First-principles data

1. Cl_O in a-InGaZnO4 (cooling rate 270 K/ps), O site, defect-free cell: d(O–Ga) = 1.83 Å, d(O–Zn) = 2.02 Å, d(O–In) = 2.14, 2.21 Å: HSE06 (relaxed in HSE06) (remark: a learned potential made the glass; not checked against measurements; one site in one model) reaction energy ΔE for V_O (charge 0) + ½Cl2 → filled site (charge +1) with EF at the conduction band minimum (negative if favourable) -0.98 eV, reaction energy ΔE for V_O (charge +2) + ½Cl2 → filled site (charge +1) with EF at the conduction band minimum (negative if favourable) -1.42 eV
2. gaseous ZrCp2Me2, name: bis(cyclopentadienyl)dimethylzirconium: ωB97X-D3(BJ) zero-point energy EZP 6.570 eV
3. amorphous oxide with a metal composition of In:Ga:Zn = 4:2:3, O atom (neighbours Ga at 1.82 Å (which has 4 O), Zn at 2.01 Å (5 O), In at 2.03 Å (5 O)), pristine, quenched model 4: HSE06 ΔSCF on r2SCAN geometries (remark: not checked against measurements; a learned potential made the glass) ΔEB(O 1s) with respect to the pristine-film O average 0.06 eV
4. near-interfacial V_O defect with one F atom added, a-Al2O3 on a-InGaZn4O7, distance from interface 1 into the amorphous InGaZn4O7: 6.4 Å: HISS (remark: one site in one model; shallow levels aren't counted) thermodynamically stable charge state for all Fermi levels in the gap of amorphous InGaZn4O7 1 e
5. W(110) with 0.9 Cl per nm² on its terrace, etch step *WOCl + *Cl → WOCl2(g) (the W is an adatom, and takes Cl from the terrace), 1.13 nm² cell: r2SCAN+rVV10 (remark: not checked against measurements; the open-shell product is less sure) ΔE to the separated products 6.39 eV, E_des of the gaseous product 5.29 eV, desorption energy of the gaseous product relative to its most stable adsorbed state found 5.47 eV
6. the second intermediate in the aqueous cleavage of the Si-O bond of SiF3-OSO2OH (a cluster model of SiO2 in sulfuric acid) by water (helped by H3PO4), 3 further explicit waters, etchant at 1 mol/L, associative path; at this point: adduct: ωB97M-V/SMD//B3LYP-D4 Si(central)–O(leaving) Wiberg index 0.46, central Si atomic charge (IAO) 1.98 e, q_IAO(leaving O) -0.94 e
7. second transition state in the aqueous cleavage of the Ga-O bond of Ga(OH)2(H2O)-OIn(OH)2(H2O) (a cluster model of an oxide of In, Ga, Zn or Sn, such as IGZO or ITO) by oxalic acid, 3 further explicit waters, etchant at 1 mol/L, a path on which the metal first binds the new group; at this point: 2 H transfers: B3LYP-D4/C-PCM Ga(central)–O(leaving) bond length 2.072 Å, magnitude of the imaginary frequency ν‡ 735 1/cm
8. near-interface O vacancy with 2 incorporated H atoms in an amorphous Al2O3/bixbyite In2O3(001) stack, 0.0 Å from interface 1, on the bixbyite In2O3 side: DFT (r2SCAN) (remark: one site in one model; one charge is only metastable; the same calculation in HSE06 missed its lab check) +2/0 transition level above the VBM of bixbyite In2O3 2.25 eV
9. interstitial H at the Si-terminated NiSi2(111)/Ta-terminated WC-type TaN(0001) coincidence interface, areal solute density 1/0.88 nm⁻², commensurate 7:12 surface cells, θ = 10.9°, ε(TaN) = -1%, -1%: DFT (r2SCAN) (remark: not checked against measurements; an idealized interface, with no sites tried inside the TaN; the host has moments that may be an artifact; the conductor would break within itself first) E_seg,FS (interstitial site in bulk NiSi2, solute on the TaN fracture surface, negative if favourable) -3.17 eV
10. baddeleyite (zirconia), Ni in an interstitial position: DFT (r2SCAN) shortest Ni–O separation, defect charge +3 1.79 Å
11. N occupying the oxygen site in amorphous 2:3:1 In-Ga-Zn oxide, O site, original bond lengths Ga–O 1.91 Å, Zn–O 1.95 and 1.98 Å, In–O 2.20 Å, EF at the CBM, referenced to ½N2 and ½O2: HISS (remark: a learned potential made the glass; not checked against measurements, and a related check on crystals missed; one site in one model; includes a lasting rearrangement of the glass) E^f (q = +1) 6.27 eV
12. 4H-silicon carbide, Cu incorporated on the Si sublattice, Si_h site, net magnetic moment 2 μB when the charge is +1 and 3 μB when it is 0: hybrid DFT (HSE06) (remark: the spin is unsure; such barriers missed their lab check, and real ones can be far lower) hole capture barrier Eb (classical, CCD, initial charge state q = 0) 0.02 eV, hole capture barrier from Marcus theory (initial charge state 0) 0.02 eV